cubic InP (indium(III) phosphide) in F-43m (isotropic in-plane tensile strain, (110) orientation, out-of-plane lattice spacing optimized) was studied in DFT-PBEsol (remark: not checked against measurements), where its ideal biaxial strength (first maximum of the true stress) equals 11.6 GPa and its biaxial engineering strain ε_peak corresponding to the peak stress equals 18 %.
Within transition-state theory on optB88-vdW//r2SCAN+rVV10, the reaction MoOF3* + H2 → MoHOF2* + HF on β-Si3N4(0001) with 6.0 OH and 6.0 NH per nm², carrying the product of O-H* + MoOF4 → O-MoOF3* + HF (1.50 nm² cell, gas at 10 Pa) (remark: not checked against measurements; the precursor's own reaction is doubtful; the slab has a lower form) is found to have a log10 of the site-normalized net reaction rate in s⁻¹ at 150 °C, with competing channels neglected of -15.8, a log10 of the site-normalized net reaction rate in s⁻¹ at 250 °C, with competing channels neglected of -12.3, a log10 of the site-normalized net reaction rate in s⁻¹ at 350 °C, with competing channels neglected of -10.0 and a log10 of the site-normalized net reaction rate in s⁻¹ at 450 °C, with competing channels neglected of -8.2.
Within r2SCAN+rVV10, La,Ge-codoped polar orthorhombic (Pca2_1) Hf₀.₅Zr₀.₅O₂ with La on 12.5% and Ge on 6.25% of the cation sites and compensating vacancies on 3.12% of the O sites (relaxed lattice parameters and positions (zero stress), one Hf₁₃Zr₁₃La₄Ge₂O₆₂ SQS, no configurational averaging) is found to have an average Z*_Born(La) of 4.30 e, an average Z*_Born(Hf) of 5.21 e, an average Z*_Born(Zr) of 5.27 e, an average Z*_Born(Ge) of 3.88 e and an average Z*_Born(O) of -2.60 e.
the formation of MoF₆* and NH* from Mo(NH)F₆* on the Mo/N-terminated (001) facet of β-phase Mo₂N was studied in optB88-vdW//rev-vdW-DF2 (remark: the same calculation in rev-vdW-DF2 missed its lab check), where its activation energy from the adsorbed reactant equals 0.47 eV.
Zn-for-Ge substitution in suspended single-layer GeSe with puckered (phosphorene-like) structure was studied in r2SCAN+rVV10, where its thermodynamically stable charge state with the Fermi level at mid-gap equals 0.00 e.
An O atom (bonded to 1 Al at 1.70 Å and 1 Hf at 1.90 Å with an angle of 148°; 5.2 Å from the defect's centre; 0.6 Å into the amorphous Al2O3 from the interface) at interstitial H (charge -1; 0.1 Å into the amorphous HfO2 from the interface) in a stack of amorphous HfO₂ on an amorphous Al₂O₃ substrate was studied in r2SCAN ΔSCF on HSE06 geometries (remark: atoms' shifts narrowly missed their lab check; one small model of the interface; includes a wider rearrangement of the stack), where its ΔBE (O 1s, same atom, with defect minus without) equals -0.85 eV.
the reaction Al(CH3)2F* → Al(CH3)2* + F* on Al/Ni-terminated NiAl(110) was studied in harmonic transition-state theory on r2SCAN+rVV10//rev-vdW-DF2 (remark: the same calculation in rev-vdW-DF2 missed its lab check on barriers), where its log10 k_f(200 °C) in s⁻¹ equals 7.3, its log10 k_f(300 °C) in s⁻¹ equals 8.4, its log10 k_f(400 °C) in s⁻¹ equals 9.2, its log10 of the backward rate constant in site⁻¹ s⁻¹ at 300 °C and unit coverages equals 12.5 and its reactive sticking coefficient at 300 °C (log10) equals 0.0.
the surface reaction cyclo[CH(O)CH₂CH₂CHCHCH₂CH₂CH](ads) → cyclo[C(O)CH₂CH₂CHCHCH₂CH₂CH](ads) + H(ads) on Cu(111) was studied in rev-vdW-DF2, where its length of the breaking C-H bond in the transition state equals 1.45 Å, its modulus of the imaginary harmonic frequency of the transition structure on a rigid slab equals 878 cm⁻¹, its net QTAIM charge on the adsorbate in the transition state equals -0.75 e and its zero-point vibrational energy correction to the forward reaction barrier equals -0.19 eV.
Within HSE06 ΔSCF on r2SCAN+rVV10 geometries, a Hf atom (in HfI3; bonded to 3 I, and to 2 O of the surface) of the adsorbed product of the step O-H* + HfI4 → O-HfI3* + HI on α-cristobalite SiO₂(101) surface with 4.9 single silanol groups per nm² (adsorbed at an areal density of 0.61/nm²) (remark: not checked against measurements; the product may have lower forms; less sure for a transition metal in a compound) is found to have a Hf 4f7/2 CLS relative to Hf coordinated to 4 I in an isolated HfI₄ molecule of -0.44 eV.
the reaction Cu(hfac)2* → Cu(hfac)* + hfac* on Al-terminated θ-CuAl2(001) precovered with 1.1 hfac per nm² (1.83 nm² cell, hfac: hexafluoroacetylacetonate) was studied in harmonic transition-state theory on RPBE//rev-vdW-DF2 (remark: the surface itself rearranges; the layer rearranges into a higher form than its reference, and a lower one may exist; only an estimate, as no saddle converged; may be too fast, as any rise to the separated fragments isn't counted), where its log10 k_f(200 °C) in s⁻¹ equals 11.1, its log10 k_f(300 °C) in s⁻¹ equals 11.3 and its log10 k_f(400 °C) in s⁻¹ equals 11.4.
Within RPBE on r2SCAN geometries, vacancy-mediated Nb diffusion in cubic Al₃Sc (scandium trialuminide) in Pm-3m (occupying the Al lattice site, associated with a missing Al atom) (remark: not checked against measurements; sensitive to the numerical settings; activation energies built on it missed their lab check) is found to have a migration barrier in all three dimensions of 1.30 eV and a highest transition-state energy among the impurity hops, referenced to the ground-state impurity–vacancy complex of 1.30 eV.
Within r2SCAN-D4//ωB97X-D3(BJ), gaseous WF5(OSiMe3) (name: pentafluoro(trimethylsiloxo)tungsten) (remark: not checked against measurements) is found to have an ionization energy without geometry relaxation of 10.70 eV, an adiabatic IE of 9.70 eV, a vertical EA of 1.39 eV, an adiabatic electron affinity of 2.06 eV and a vertical detachment energy of the anion of 2.67 eV.
B2 AuMg in Pm-3m was studied in LAK (remark: not checked against measurements), where its ballistic conductance per unit area across the (001) plane equals 0.822 ×10¹⁵ S/m², its ballistic conductance per unit area across the (110) plane equals 0.852 ×10¹⁵ S/m², its ballistic conductance per unit area across the (111) plane equals 0.897 ×10¹⁵ S/m² and its orientation-averaged ballistic conductance per unit area equals 0.854 ×10¹⁵ S/m².
Within RPBE, coherently strained Ni on Ag(100) (remark: the same calculation in r2SCAN+rVV10 missed its lab check on wetting) is found to have a per-atom energy of deposited monolayer 1 relative to the unstrained bulk metal (negative if the film wets the substrate) of 1.22 eV, an energy per atom to add ML 2, referenced to strain-free bulk metal of -0.11 eV, an energy per atom to add ML 3, referenced to strain-free bulk metal of 0.14 eV, a change in surface energy on adding the first monolayer, relative to the bulk metal of 2.21 J m⁻², an E_b per atom at 1 ML vs. free atoms (positive = bound) of 2.91 eV and a burial energy per atom of the first monolayer, below the substrate's top layer of -0.65 eV.
The reaction Zn(PMe3)2* + 2 F* → Zn vacancy + ZnF2(PMe3)2(g) at a top Zn atom (originally bonded to 4 F and 1 O) on fluorinated wurtzite ZnO(10-10), with 11.9 F per nm² (1.34 nm² cell) was studied in HSE06-D3(BJ)//r2SCAN+rVV10 (remark: not checked against measurements; a state may be metastable; the surface is metastable, as it has a lower form), where its energy required for desorption of the etch product equals 3.63 eV.
the gas-phase dissociative electron attachment e⁻ + SnMe3(CH2Ph) → SnMe3⁻ + CH2Ph was studied in r2SCAN-D4//ωB97X-D3(BJ) (remark: not checked against measurements), where its thermodynamic energy threshold E_thr at 0 K equals 0.71 eV.
F_O in a-InGaZnO₄ (O site with bonds of 1.86 Å to Ga, 2.17 Å to In, and 2.18 and 2.19 Å to Zn before substitution) was studied in DD-PBE0 (remark: a learned potential made the glass; not checked against measurements; one site in one model), where its ΔE_rxn of O vacancy filling (½F₂ reference, charge 0 → +1, E_F = E_C, negative when favored) equals -4.07 eV and its ΔE_rxn of O vacancy filling (½F₂ reference, charge +2 → +1, E_F = E_C, negative when favored) equals -4.94 eV.
H_C in 3C-carborundum (defects of charge +3 at 1×10²⁰ cm⁻³, 300 K, single-mode relaxation time approximation, no scattering by free electrons or holes) was studied in HSE06 (partly with r2SCAN force constants) + T-matrix and Boltzmann transport (remark: the same calculation in r2SCAN missed its lab check on dopants that give free carriers; the defect's scattering is probably a little low; from a small supercell, whose images affect the defect strongly; rough, as an atom is too loosely held to be harmonic), where its phonon frequency at 50% thermal conductivity accumulation equals 2.1 THz and its cutoff phonon mean free path for 50% accumulation of κ_lat equals 1700 nm.
Within ωB97M-V//ωB97X-D3(BJ), the dissociative (e,2e) reaction of gas-phase TaBr leading to Br⁺ and atomic Ta (remark: not checked against measurements; includes a large, rough spin-orbit shift; a ground state's spin is unsure; an atom's spin-orbit lowering may be too small) is found to have a thermodynamic energy threshold E_thr at 0 K of 15.19 eV.
Within transition-state theory on CCSD(T)//PBE0-D3(BJ), the gas-phase reaction Zr(NHtBu)(OMe)3 → Zr(NH2)(OMe)3 + Me2C=CH2 (remark: not checked against measurements) is found to have a common logarithm of the unimolecular rate coefficient in the high-pressure limit (s⁻¹), 200 °C of -18.7, a common logarithm of the unimolecular rate coefficient in the high-pressure limit (s⁻¹), 300 °C of -13.1 and a common logarithm of the unimolecular rate coefficient in the high-pressure limit (s⁻¹), 400 °C of -9.1.
Within DFT (LDA), wurtzite-structure AlN containing 12.5 at.% zinc and 12.5 at.% germanium relative to total cations (stress-free, Al₃₆Zn₆Ge₆N₄₈ SQS supercell, one configuration, monodomain) (remark: not checked against measurements) is found to have an elastic stiffness C11 of 371 GPa, an elastic stiffness C12 of 139 GPa, an elastic stiffness C13 of 108 GPa, an elastic stiffness C33 of 371 GPa and an elastic stiffness C44 of 102 GPa.
Au_Si-B_Si in Si (elemental silicon) (charge +1, C3v symmetry, local vibrational mode: the only one, 2-fold degenerate) was studied in DFT-r2SCAN, where its fractional contribution of the defect's boron atom to the kinetic energy of the mode equals 0.75, its largest single-atom fractional contribution to the mode kinetic energy among the 3 Si neighbors 2.06 Å away from the B of the defect equals 0.08, its fraction of the mode's kinetic energy on a Si atom 2.06 Å from the defect's B atom (2nd largest fraction among 3 such atoms) equals 0.08 and its 3rd highest kinetic energy distribution (KED) fraction among the 3 silicon atoms 2.06 Å from the defect's boron equals 0.08.
N_O-Si_Hf in monoclinic ordered Hf₀.₅Zr₀.₅O₂ in Pc (polar orthorhombic phase, Hf and Zr in alternate (001) planes, charge -1, on the O site with 2 Hf at 2.12 to 2.24 Å and 2 Zr at 2.15 to 2.26 Å, atom: N with 1 Si at 1.67 Å, 2 Zr at 2.21 to 2.27 Å and 1 Hf at 2.23 Å, part of the defect) was studied in r2SCAN ΔSCF (remark: such values missed their lab check), where its N 1s binding energy minus that of nitrogen substituting for oxygen in charge state -1 equals 0.78 eV, its initial-state component of the N 1s XPS chemical shift, referenced to nitrogen substituting for oxygen in the -1 charge state equals 0.49 eV and its final-state relaxation contribution to the N 1s BE shift (reference: N on the O sublattice at charge -1) equals 0.29 eV.
Within r2SCAN ΔSCF, an In atom (with a share of the trapped electrons; neighbours O at 2.09, 2.12 and 2.19 Å; nearest metal Ga at 2.48 Å; 2.64 Å from the defect) at interstitial H (charge -1; as a hydroxyl; nearest metals Ga at 2.3 Å, Ga at 2.4 Å, In at 2.6 Å, Ga at 2.8 Å and Ga at 3.0 Å) in amorphous In-Ga oxide (In:Ga = 1:5) (remark: not checked against measurements; a learned potential made the glass; metals trap two of the electrons, and in HSE06 such forms are almost never as stable as charge +1; without the cell's charged background, about 0.2 eV higher per unit of positive charge) is found to have a core-electron binding energy shift ΔCEBE of In 3d from the In mean in the defect-free film of -0.25 eV.
the Si(NH₂)₃-NHSiH₃ + N(CH₃)₄⁺/OH⁻ reaction in water (Si–N cleavage, silicon nitride cluster model) (extra explicit H2O: 3, etchant: 1 mol/L, preassociated, mechanism: associative) was studied in r2SCAN-D4/SMD//B3LYP-D4 (remark: this method missed its lab check), where its Gibbs free energy of the fourth intermediate (adduct) relative to the separated reactants at 25 °C equals 45.7 kJ/mol, its Gibbs energy at 25 °C of the fifth transition state, in which the silicon–nitrogen bond breaks, measured from the separate reactants equals 54.8 kJ/mol and its relative Gibbs energy of the post-reaction complex (25 °C, separated reactants as zero) equals -29.4 kJ/mol.
Within r2SCAN+rVV10, an unsupported 8-cation-layer HfO₂ (112) slab cleaved from the tetragonal P42/nmc phase (indices based on a 3.6 × 3.6 × 5.2 Å unit cell, bare surfaces) (remark: not checked against measurements; it may have no barrier to the lower form; only metastable; the k-mesh can miss a band edge) is found to have an ionization potential (IP) at the face with the higher vacuum level of 5.60 eV, an ionization energy of the surface with the lower vacuum level of 5.58 eV, a higher-vacuum-level-side electron affinity of 1.57 eV, an E_EA on the low-vacuum-level side of the slab of 1.55 eV and a calculated VBM–CBM gap (counting any surface states) of 4.0 eV.
Within DFT-r2SCAN, Y on Hf's site in a stack of amorphous HfO2 between Ru(0001) electrodes (2.7 Å from the electrode's outer plane at interface 1, at a site bonded to 5 O + 3 Ru, 10.5×10¹³ per cm²) (remark: one site in one model) is found to have a Bader electron transfer from the defect to the electrode of -0.32, a shortest bond length of the Y atom, to O of 2.16 Å and an yttrium Bader charge of 2.17 e.
Within r2SCAN+rVV10, antipolar Pbca-ZrO₂ with 3.12% of the host cations replaced by magnesium and 1.56% of the oxygen sites left vacant to compensate (ε_xx = ε_yy = -3% referred to the polar phase's (111) plane, this phase's own lowest-energy orientation, one SQS realization, Zr₃₁MgO₆₃) is found to have an effective number of nearest neighbors of Mg of 5.7, an average first-shell bond length of Mg of 2.093 Å, an effective number of nearest neighbors of Zr of 6.7, an average first-shell bond length of Zr of 2.125 Å, an effective number of nearest neighbors of O of 3.4 and an average first-shell bond length of O of 2.123 Å.
Within HSE06 on r2SCAN geometries, slip by 1/6[11-2] on (111) in cubic InAs (indium(III) arsenide) in F-43m (glide set, n-type, free carriers 2×10²⁰ /cm³) (remark: not checked against measurements; the cell has little or no gap) is found to have an unstable stacking energy, atoms relaxed only perpendicular to the fault plane of 1051 mJ/m² and a γ-surface energy at the full slip vector, atoms relaxed only perpendicular to the slip plane of 29.8 mJ/m².
An O atom (bonded to 2 In and 1 Zn; 3.70 Å from the defect) at an O vacancy holding two H (charge +2; as one H on metal and a hydroxyl; the missing O was bonded to 3 In and 1 Zn; nearest metals Zn at 1.8 Å, In at 2.1 Å, In at 2.4 Å, In at 2.4 Å and Ga at 3.8 Å) in In-Ga-Zn oxide (amorphous, 2:1:1 metal atomic ratio) was studied in DFT-r2SCAN (remark: not checked against measurements; a learned potential made the glass; without the cell's charged background, about 0.2 eV higher per unit of positive charge; with the core hole its sign may differ), where its initial-state O 1s core-level shift (CLS) from the mean O binding energy in the defect-free film equals 0.30 eV and its defect-induced initial-state shift in the O 1s binding energy of the same atom equals -0.01 eV.
Within DD-RSH-CAM, Mg_B in cubic boron monoarsenide in F-43m (remark: a further charge may be stable; this method missed its lab check) is found to have a maximum stable charge state of 0.00 e and a lowest stable charge state of -1 e.
Within ωB97M-V//ωB97X-D3(BJ), the gas-phase dissociative ionization e⁻ + MoCl2Br2 → MoClBr2 + Cl⁺ + 2 e⁻ (remark: not checked against measurements) is found to have a thermodynamic energy threshold E_thr at 0 K of 16.32 eV.